Simulation summary

HSE06 predicts that neutral H in an interstitial position in Sc4BiSb2 in I-42d (28-atom cell) has a density of states N(E) averaged over approximately E_F ± 0.4 eV of 0.765 states/eV per atom.
HSE12 predicts that Ag3SF2 in C2/m has a density of states N(E) averaged over approximately E_F ± 0.4 eV of 0.186 states/eV per atom.
PBEsol gives F incorporated on the O sublattice in LaTiO3 in R-3c (1 in 18) a density of states N(E) averaged over approximately E_F ± 0.4 eV of 0.551 states/eV per atom.
LDA (VWN) predicts that Fe6Co3PtNi2 in P4/mmm has a density of states N(E) averaged over approximately E_F ± 0.4 eV of 1.106 states/eV per atom, a degree of spin polarisation around E_F of -44.30 % and a maximum atom-resolved spin moment of 2.636 μ_B.